Calculated properties

compound & symmetry & case & functional & remark & b(⁹¹Zr) (axial hf coupling, A∥ = a + 2b) [MHz] \\
\hline
monoclinic zirconium oxide & P2₁/c & zirconium-site germanium complexed with oxygen-site carbon, charge -1, spin 1/2, on the O site with 4 Zr at a mean 2.21 Å, about C1 symmetry, nucleus: Zr with 6 O at 2.02 to 2.34 Å and 1 C at 2.32 Å, 2.32 Å from the atom with the most spin & DD-PBE0 on HSE06 geometries & this charge is never the stable one; the isotropic part lacks core polarization & -3.87 \\